Computed values

Task: estimate the PBEsol (partly with r2SCAN force constants) + T-matrix and Boltzmann transport result for a Rh substitutional on Si in 4H-SiC (polytype 4H, site Si_h, q = +1, N_def = 1E20 cm^-3, carrier scattering excluded) (remark: the same calculation in r2SCAN missed its lab check on dopants that give free carriers; the defect's scattering is probably a little low; from a small supercell, whose images affect the defect strongly).
Answer: lattice thermal conductivity at 300 K (perpendicular to c) 169 W/(m K) and lattice thermal conductivity at 300 K (along c) 149 W/(m K)